Computed values

cubic cobalt disilicide (Fm-3m, no. 225), randomly distributed C interstitials, 5.8 per 100 host sites, initial site from a DFT search, static lattice, directionally averaged by r2SCAN + Kubo-Greenwood on PBEsol geometries (remark: not checked against measurements; the interstitials may not be on their most stable site; another site could change it twofold or more) -> residual resistivity 57.8 μΩ cm, residual resistivity per defect concentration 10 μΩ cm per % of sites
cubic ruthenium aluminide (Pm-3m, no. 221), randomly distributed substitutional Re on Al sites, c = 11.8/100 per lattice site, or 24% relative to Al sites only, static ions, directional average by LDA + Kubo-Greenwood on PBEsol geometries -> residual resistivity 177 μΩ cm, residual resistivity per defect concentration 15 μΩ cm per % of sites
cubic aluminum (Fm-3m, no. 225), randomly distributed substitutional As on Al sites, c = 2.9/100 per lattice site, no phonons, direction-averaged by PBEsol + Kubo-Greenwood -> residual resistivity 4.7 μΩ cm, residual resistivity per defect concentration 1.6 μΩ cm per % of sites
Ir (Fm-3m), randomly placed W atoms on Ir sites, 12.0 per 100 lattice sites, atoms at rest, averaged over directions by PBEsol + Kubo-Greenwood (remark: spin-orbit coupling, which is left out, would probably raise it) -> residual resistivity 28.1 μΩ cm, residual resistivity per defect concentration 2.3 μΩ cm per % of sites
cubic molybdenum (Im-3m, no. 229), randomly distributed substitutional Ir on Mo sites, c = 3.0/100 per lattice site, no phonons, direction-averaged by LDA + Kubo-Greenwood on PBEsol geometries -> residual resistivity 12.3 μΩ cm, residual resistivity per defect concentration 4.1 μΩ cm per % of sites
orthorhombic nickel monosilicide (Pnma, no. 62), randomly distributed substitutional Cu on Ni sites, c = 3.1/100 per lattice site, or 6% relative to Ni sites only, static ions, directional average by PBEsol + Kubo-Greenwood (remark: the extrapolation to zero broadening is over 20% unsure; may be somewhat high, as the method gives the perfect crystal a resistivity too) -> residual resistivity 5.6 μΩ cm, residual resistivity per defect concentration 1.8 μΩ cm per % of sites
cubic scandium trialuminide (Pm-3m, no. 221), randomly distributed substitutional Hf on Sc sites, c = 12.0/100 per lattice site, or 48% relative to Sc sites only, static ions, directional average by LDA + Kubo-Greenwood on PBEsol geometries (remark: the extrapolation to zero broadening is over 20% unsure) -> residual resistivity 8.3 μΩ cm, residual resistivity per defect concentration 0.69 μΩ cm per % of sites
cubic rhodium (Fm-3m, no. 225), randomly distributed substitutional F on Rh sites, c = 5.8/100 per lattice site, no phonons, direction-averaged by LDA + Kubo-Greenwood on PBEsol geometries (remark: many defects may have changed form on relaxing) -> residual resistivity 21.4 μΩ cm, residual resistivity per defect concentration 3.7 μΩ cm per % of sites